Computed values

## amorphous HfO2 surface at a coverage of 6.7 OH per nm², surface O atom (bonded to Hf, and to Ti of the adsorbate; 0.1 Å below the adsorbate-free surface's top heavy atom) beside the adsorbed product of the step O-H* + Ti(OiPr)4 → O-Ti(OiPr)3* + iPrOH, at a coverage of 0.84/nm²
r2SCAN ΔSCF on r2SCAN+rVV10 geometries results
remark: its lab check passed, but had no case like this; one small patch, and a learned potential made the glass; the product may have lower forms
O 1s BE (vs. E_vac of the adsorbate-free surface, one-point calibration to experiment): 534.45 eV
O 1s binding energy shift relative to the substrate peak: 0.10 eV
initial-state contribution to the substrate-referenced oxygen 1s binding-energy shift: 0.12 eV
relaxation contribution to the O 1s chemical shift with respect to the substrate peak: -0.02 eV

## clean Mo(110), ordered monolayer of the sulfonic acid C6H6O3S (R-SO3H → RSO3* + ½ H2, R = phenyl)
rev-vdW-DF2 results
remark: this kind of calculation missed its lab check
grafting density giving the lowest per-molecule energy (of 3.58, 4.09 and 4.77): 4.77 molecules/nm²

## HCN on Pt(111)
RPBE//rev-vdW-DF2 results
remark: the same calculation in rev-vdW-DF2 missed its lab check
Ead (negative = bound): -0.47 eV
formation energy relative to CH4(g), NH3(g) and H2(g): 2.73 eV

## bare AlN(10-10), band of the antisymmetric Al-N stretch of N bonded to three Al and Hf (the 2nd highest in wavenumber of 3 such; one mode per cell) at the reacting site after the step Hf(NMe2)4 → Hf(NMe2)3* + NMe2*, simulation cell of 0.9 nm²
DFT-PBEsol results
remark: the product may have lower forms
average bond length for the stretching mode: 1.897 Å

## Si(OH)3–CH3 + OH⁻(aq) (Si–C cleavage, low-k SiCOH cluster model), no further explicit waters, etchant at 1 mol/L, associative path
r2SCAN-D4/SMD//B3LYP-D4 results
remark: this method missed its lab check; the change with temperature is unreliable; B3LYP-D4 and ωB97M-V disagree, so the saddle may be misplaced; with so few waters the barrier may be far off
log10 of the per-bond transition state theory rate in s⁻¹ at 80 °C in 1 M etchant: -3.8

## H-terminated Si(110) (apart from the reaction site), band of the Si-Cl stretch of Cl bonded to Si (one mode per cell) at the reacting site after the step GeCl4(g) → GeCl3* + Cl* (at two bonded surface atoms (bare Si and bare Si)), simulation cell of 1.3 nm²
r2SCAN+rVV10 results
remark: not checked against measurements; the product may have lower forms
IR intensity per cell with the field normal to the surface: 6.7 km/mol

## B-niobium pentoxide, interstitial Au atom
DFT-r2SCAN results
nearest-neighbour Au–O distance, charge state +5: 1.96 Å
nearest-neighbour Au–O distance, charge state +3: 1.98 Å
nearest-neighbour Au–O distance, charge state +1: 2.00 Å

## Y,F-codoped polar orthorhombic Hf0.5Zr0.5O2 (Pca2₁) with Y on 3.12% of cation sites and F on 1.56% of anion sites, fully relaxed, single Zr16Hf15YO63F SQS
r2SCAN+rVV10 results
remark: not checked against measurements
bulk modulus (Voigt–Reuss–Hill average): 218 GPa
G_VRH: 113 GPa

## titanium monosilicide (No. 62), La at the Si position, element-rich limits at μi = μi(pure element) or where a vacancy formation energy reaches zero, other compounds neglected
PBEsol on r2SCAN geometries results
remark: not checked against measurements
heat of solution of bulk lanthanum at the Ti-rich limit: 3.23 eV
heat of solution of bulk lanthanum at the Si-rich limit: 4.94 eV

## zinc-blende GaAs (F-43m), Os on Ga's site, net spin 1 μB at charge 0 and 2 μB at charge -1
DD-r2SCAN results
remark: the spin is unsure; from an extrapolated curve; such barriers missed their lab check, and real ones can be far lower
ΔEb for hole capture, q = -1 (classical, from potential energy curves along the configuration coordinate): 2.05 eV

## α-cristobalite SiO2(101) with 4.9 single silanols per nm², reaction O-Si(SiCl3)(OH)2* + H2O → O-Si(OH)3* + SiHCl3 (co-reactant's ligand exchange; following O-H* + Si2Cl6 → O-Si(SiCl3)Cl2* + HCl and then O-Si(SiCl3)Cl2* + H2O → O-Si(SiCl3)Cl(OH)* + HCl and then O-Si(SiCl3)Cl(OH)* + H2O → O-Si(SiCl3)(OH)2* + HCl; the grafted Si is bonded to one O of the surface; SiCl3 = trichlorosilyl), 1.63 nm² cell
rev-vdW-DF2//r2SCAN+rVV10 results
remark: r2SCAN+rVV10 missed its lab check on barriers; a higher saddle may lie on the way
ΔE‡ relative to the adsorbed reactants: 1.06 eV
relative energy of the TS (separated reactants = 0): 0.31 eV
reverse energy barrier from the product state before desorption: 1.68 eV

## non-crystalline In-Ga oxide of metal composition In:Ga = 1:5, In atom (with a share of the trapped electrons; neighbours O at 2.19, 2.22, 2.32 and 2.33 Å; nearest metal Ga at 2.78 Å; 2.63 Å from the defect) at interstitial H (charge -1; as a hydroxyl; nearest metals Ga at 2.4 Å, In at 2.6 Å, Ga at 2.7 Å, Ga at 2.9 Å and Ga at 2.9 Å)
LAK ΔSCF on r2SCAN geometries results
remark: not checked against measurements; a learned potential made the glass; metals trap two of the electrons, and in HSE06 such forms are almost never as stable as charge +1; without the cell's charged background, about 0.2 eV higher per unit of positive charge
ΔBE(In 3d) relative to the In mean in the defect-free film: -0.51 eV

## interstitial H inside the layer of free-standing monolayer GaSe
dielectric-dependent range-separated hybrid r2SCAN results
remark: such values missed their lab check
(+1/−1) charge transition level above the VBM: 2.04 eV
(+1/−1) charge transition level below the CBM: 1.70 eV
ε(+1/-1) − E_vac: -4.76 eV

## zinc-blende CdTe (F-43m), Sb on Cd's site, charge +1, atom: Cd with 4 Te at 2.82 to 2.89 Å, 4.7 Å from the defect
PBEsol ΔSCF on r2SCAN geometries results
remark: such values missed their lab check, which had only other elements
Cd 3d BE shift vs. pristine crystal: 0.27 eV

## intermediate 2 of the aqueous Si(GeH3)(OH)2-GeH3 + HF reaction (Si-Ge bond breaking, cluster model of SiGe), 6 further explicit waters, etchant at 1 mol/L, associative path; at this point: with the bond broken and a new group on the center
ωB97M-V/SMD//B3LYP-D4 results
IAO partial charge of the central Si: 1.61 e
net atomic charge of the leaving Ge from IAO population analysis: -0.35 e
Wiberg bond index of the newly formed Si–F bond: 0.62

## amorphous Hf2Si2O5N2, reaction Hf-N + H2 → Hf-H + H-N of one molecule with one Hf-N bond, lowest found in a search over such bonds
r2SCAN on r2SCAN+rVV10 geometries results
remark: the same calculation in r2SCAN+rVV10 missed its lab check on reaction energies; a learned potential made the glass; the search is unsure in glasses with a metal; the attacked bond doesn't fully break
ΔrE relative to the infinitely separated molecule and glass, negative if exoergic: -0.39 eV